formula; space group; system; functional; result
Al1 Ga2 Li1 Te3; P2/c, #13; -; r2SCAN+rVV10; net moment 0.00 μB per atom
P3 Pd2 S1; P2₁, #4; (001) face; r2SCAN+rVV10; work function 5.31 eV
S5 Sb4 Se1; Pmn2₁, #31; carriers: electrons; HSE06; "least vertical distance from the electrons' band to the next, near its edge, in HSE06, up to 5 eV 0.00 eV; limited density-of-states mass of the electrons in HSE06 0.91 mₑ"
Ba3 Bi1 C4 Cs4 F3 O12 Se1; Pmm2, #25; -; HSE06 with spin-orbit coupling; excess of the least direct gap over the band gap with spin-orbit coupling in HSE06 0.00 eV
HgW2Re4Se8; P-1; -; HSE06; theoretical band gap 1.21 eV
Na3YBr6; P21/c; temperature: 300; Boltzmann equation in r2SCAN; mean width of the phonons, as a share of their frequency, at 300 K by the Boltzmann equation in r2SCAN 29.90 %
delafossite CuAlO₂; R3̄m, #166; temperature: 300, mass of: Cu, mass: 27.0; Boltzmann equation in r2SCAN, with Cu's mass set to 27; "share of the lattice thermal conductivity that is tunnelling between modes at 300 K by the Boltzmann equation in r2SCAN, with one element's mass changed 0.31 %; share of the heat-carrying phonons' scattering that is by four-phonon collisions at 300 K by the Boltzmann equation in r2SCAN, with one element's mass changed 8.5 %; free path beyond which half of the heat is carried at 300 K by the Boltzmann equation in r2SCAN, with one element's mass changed 59.3 nm; lattice thermal conductivity along a at 300 K by the Boltzmann equation in r2SCAN, with one element's mass changed 58.96 W/(m K); lattice thermal conductivity along b at 300 K by the Boltzmann equation in r2SCAN, with one element's mass changed 58.96 W/(m K); lattice thermal conductivity along c at 300 K by the Boltzmann equation in r2SCAN, with one element's mass changed 81.81 W/(m K)"
Ag1 Bi2 Se4 Tl1; R3̄m, #166; -; r2SCAN+rVV10; "shear modulus 18 GPa; Young's modulus 48 GPa"
K4 Li2 Rb1 Te2; Pnma, #62; compare: mixture; RPBE against the same mixture relaxed again; energy in RPBE above the mixture of its competing phases 36 meV per atom
C15 CuBe₂; -; -; r²SCAN; "density 5.11 g/cm³; energy above competing phases -32 meV/atom; cohesive energy 3.98 eV/atom; states at Fermi level 0.14 per eV per atom"
As1 In1 Mg3 Se4 Zn1; R3m, #160; -; TASK; theoretical band gap 2.02 eV
Bi2 O4 Sr1; C2/m, #12; -; HSE06; theoretical band gap 3.96 eV
Fe7 O12 Ta1; C2/m, #12; -; r2SCAN, with independent particles; "film's extinction coefficient k at 193 nm 1.11; film's refractive index n at 193 nm 1.75"
Al2 O7 Si2; P1̄, #2; -; r²SCAN; theoretical band gap 5.91 eV
Bi2 Ca1 Zn1; I4/mmm, #139; -; the Boltzmann equation for a metal (on r2SCAN's electron-phonon coupling, with PBEsol's spin-orbit correction); "mean free path of electrons at 300 K in r2SCAN, with any correction for spin-orbit coupling 5.0 nm; phonon-limited resistivity at 300 K in r2SCAN, with any correction for spin-orbit coupling 139.02 μΩ cm; resistivity at 300 K of a square wire 8 nm wide in r2SCAN, with any correction for spin-orbit coupling 152.4 μΩ cm; Drude lifetime of the electrons at 300 K in r2SCAN, with any correction for spin-orbit coupling 7.2 fs; ratio of the highest to the lowest resistivity by direction 8.82; phonon-limited resistivity at 300 K along the best direction 97.93 μΩ cm"
In1 Na1 P2 Sn1; R3m, #160; -; r2SCAN+rVV10; net moment 0.00 μB per atom
La2HPO2; Imm2; -; r2SCAN+D4; net moment 0.00 μB per atom
As10 Co9 Cs5 Zn1; I4̄, #82; -; r²SCAN; net moment 0.00 μB per atom
Al2 Mg1 Mn1 O6; R3, #146; temperature: 300; Boltzmann equation in r2SCAN+U; "mean width of the phonons, as a share of their frequency, at 300 K by the Boltzmann equation in r2SCAN+U 0.80 %; share of the lattice thermal conductivity that is tunnelling between modes at 300 K by the Boltzmann equation in r2SCAN+U 2.00 %"
Ge1 Ni1 O3; R3̄, #148; -; r²SCAN; "shear modulus 105 GPa; Young's modulus 271 GPa"
Ca2 O5 Tl2; Cmcm, #63; temperature: 300; Boltzmann equation in the hybrid HSE06; mean width of the phonons, as a share of their frequency, in HSE06 at 300 K 9.3 %
As1 Zn1; P2₁/c, #14; temperature: 300, bands: hse06, carriers: electrons, doping: 19; strained cells' levels (r2SCAN, without spin-orbit coupling); electrons' deformation potential 3.1 eV
Gd9 Nb1 O28 Ti6; R3̄m, #166; -; HSE06; theoretical band gap 4.39 eV
Al5 Ga1 Y2; Cmcm, #63; -; r²SCAN; volume 19.2 Å³ per atom